DFT results

| formula | case | theory | remark | result |
|---|---|---|---|---|
| interstitially incorporated Mg in amorphous TiN | relaxation started from the biggest holes in the network, averaged over sites | PBEsol on r2SCAN geometries | the same calculation in r2SCAN missed its lab check; a learned potential made the glass; single hops understate the barrier to diffusion | migration barrier of the lowest-energy single hop, relative to its starting site 1.71 eV; solution energy at the saddle point of the lowest-barrier hop, relative to bulk Mg 1.56 eV |
| interstitially incorporated Au in amorphous Ni₅₀Zr₅₀ | relaxation started from the biggest holes in the network, averaged over sites | RPBE on r2SCAN geometries | the same calculation in r2SCAN missed its lab check; a learned potential made the glass; other atoms move most in some hops; single hops understate the barrier to diffusion | migration barrier of the lowest-energy single hop, relative to its starting site 1.08 eV |
| interstitially incorporated Rh in amorphous Ni₅₅W₄₅ | relaxation started from the biggest holes in the network, averaged over sites | r2SCAN | this method missed its lab check; a learned potential made the glass; other atoms move most in some hops; some hops don't start from their lowest state; single hops understate the barrier to diffusion | migration barrier of the lowest-energy single hop, relative to its starting site 2.10 eV |
| an extra Ru atom in amorphous Ti38B25N37 | relaxed from the largest voids, mean over sites | PBEsol on r2SCAN geometries | the same calculation in r2SCAN missed its lab check; a learned potential made the glass; single hops understate the barrier to diffusion | migration barrier of the lowest-energy single hop, relative to its starting site 1.62 eV; solution energy at the saddle point of the lowest-barrier hop, relative to bulk Ru 1.95 eV |
| interstitially incorporated Cu in amorphous Zr₄₁Si₁₁N₄₈ | relaxation started from the biggest holes in the network, averaged over sites | PBEsol on r2SCAN geometries | the same calculation in r2SCAN missed its lab check; a learned potential made the glass; other atoms move most in some hops; single hops understate the barrier to diffusion | migration barrier of the lowest-energy single hop, relative to its starting site 0.59 eV; solution energy at the saddle point of the lowest-barrier hop, relative to bulk Cu 1.03 eV |
| interstitially incorporated Cu in amorphous Ta₅₀Si₂₀N₃₀ | relaxation started from the biggest holes in the network, averaged over sites | RPBE on r2SCAN geometries | the same calculation in r2SCAN missed its lab check; a learned potential made the glass; single hops understate the barrier to diffusion | migration barrier of the lowest-energy single hop, relative to its starting site 0.81 eV; solution energy at the saddle point of the lowest-barrier hop, relative to bulk Cu 1.33 eV |
| interstitially incorporated Rh in amorphous Ni₅₀Zr₅₀ | relaxation started from the biggest holes in the network, averaged over sites | RPBE on r2SCAN geometries | the same calculation in r2SCAN missed its lab check; a learned potential made the glass; single hops understate the barrier to diffusion | migration barrier of the lowest-energy single hop, relative to its starting site 0.79 eV |
| an extra Bi atom in amorphous WN | relaxed from the largest voids, mean over sites | RPBE on r2SCAN geometries | the same calculation in r2SCAN missed its lab check; a learned potential made the glass; some hops end in hardly any well; other atoms move most in some hops; the glass settled further at some sites; single hops understate the barrier to diffusion | migration barrier of the lowest-energy single hop, relative to its starting site 2.43 eV; solution energy at the saddle point of the lowest-barrier hop, relative to bulk Bi 4.66 eV |